Computed values

We ran r²SCAN on NiRhHgMg3 [C2, No. 5] and found that its energy of formation is -0.23 eV/atom.
When CuZrHf [I4mm, No. 107] is calculated with r²SCAN, the energy of formation is -0.15 eV/atom.
When Al6PdLa2 [P-3m1, No. 164] is calculated with PET-MAD-S 1.6 (machine-learned potential), the energy of formation is -0.58 eV/atom.
When indium(III) bromide (InBr3) [C2/m, No. 12] is calculated with LDA (remark: doubtful: it includes the strain energy of another functional's geometry), the energy of formation is -1.12 eV/atom. As measured, it has a formation enthalpy of -428.9 kJ/mol, or -1.111 eV/atom (298.15 K).
When LiBrF2 [P63/mmc, No. 194] is calculated with r2SCAN+D3(BJ), the energy of formation is -1.82 eV/atom.
We ran HSE06 on GaIrMgSr [R3m, No. 160] and found that its energy of formation is -0.42 eV/atom.
When Cu3Au2 [I4/mmm, No. 139] is calculated with LAK (remark: doubtful: it includes the strain energy of another functional's geometry), the energy of formation is 0.00 eV/atom.
We ran HSE06 on NbInF6 [Fm-3m, No. 225] and found that its energy of formation is -2.95 eV/atom.
When Sc2InGaN4 [Cmmm] is calculated with PBEsol, the energy of formation is -0.98 eV/atom.
We ran PET-OMat-S (machine-learned potential) on AlIn2Sc2N5 [C2/m, No. 12] and found that its energy of formation is -0.84 eV/atom.
When La2Al2SeS3 [Pm] is calculated with AM05, the energy of formation is -1.38 eV/atom.
We ran optB86b-vdW on AgPdSc2 [Fm-3m, No. 225] (remark: doubtful: it includes the strain energy of another functional's geometry) and found that its energy of formation is -0.59 eV/atom.
When LaTeF [P63/mmc, No. 194] is calculated with PBEsol, the energy of formation is -2.76 eV/atom.
We ran LAK on PbAs2Te4 [R-3m, No. 166] (remark: doubtful: it includes the strain energy of another functional's geometry) and found that its energy of formation is 0.02 eV/atom.
We ran PBEsol on L21 ZnNi2Ge and found that its energy of formation is -0.28 eV/atom.
We ran r2SCAN+rVV10 on Al2Ta3 [P4/mbm, No. 127] and found that its energy of formation is -0.27 eV/atom.
We ran HSE06 on Pb6SSe4Te [P3m1] and found that its energy of formation is -0.57 eV/atom.
We ran r2SCAN+D3(BJ)-ATM+SOC on GaAu2CdBa [I-4m2, No. 119] and found that its energy of formation is -0.56 eV/atom.
We ran r²SCAN on Sn3Ge3Si4 [R3m, No. 160] and found that its energy of formation is 0.11 eV/atom.
We ran PET-OMat-S (machine-learned potential) on LiScAuTl [F-43m] and found that its energy of formation is -0.46 eV/atom.
We ran HSE06 on VWSe2Te2 [P3m1] (remark: doubtful: it includes the strain energy of another functional's geometry) and found that its energy of formation is -0.50 eV/atom.
When Cd3BeSeTe3 [P3m1, No. 156] is calculated with PBEsol, the energy of formation is -0.36 eV/atom.
When Lu2MgSiO6 [R-3, No. 148] is calculated with LDA (remark: doubtful: it includes the strain energy of another functional's geometry), the energy of formation is -3.46 eV/atom.
When β-Al2TiO5 [Cmcm] is calculated with r²SCAN, the energy of formation is -3.30 eV/atom. Measurements on Al2TiO5 (Cmcm) find a formation enthalpy of -2625.5 kJ/mol (298 K).